Ru2Sr3O5Br2 (I4/mmm)
functional: DFT-r2SCAN
density of states within about 0.4 eV of the Fermi energy: 0.558 states/eV per atom

KCu4In6 intermetallic (P-6m2)
functional: PET-OMAD-S (machine-learned potential)
mean atomic volume: 20 Å³ per atom

RuNi (P3m1)
functional: RPBE
density of states within about 0.2 eV of the Fermi energy: 1.523 states/eV per atom
spin polarisation of the electronic states near the Fermi level: -10.51 %
maximum site-projected spin moment: 0.382 Bohr magnetons

ordered Si0.5Ge0.25Sn0.25 (Pmm2), (001) in-plane biaxial strain of -0.8%
functional: r2SCAN+rVV10
remark: doubtful: the gap is so narrow that the bands may be crossed or inverted
calculated smallest direct gap: 0.521 eV